At the LC-ωPBE level, an O vacancy near the interface of SiO2 on the polar faces of 4H-SiC (3.5 Å into the amorphous SiO2 from interface 1, the Si face, (0001), of 4H-SiC against SiO2, total charge 0, reaction: Si-Si + a free H atom → Si• + H-Si, or a bridge of H) (remark: one path at one site in one model; not checked against measurements) shows an energy of the TS with respect to the neutral site alone and an isolated hydrogen atom of 0.43 eV.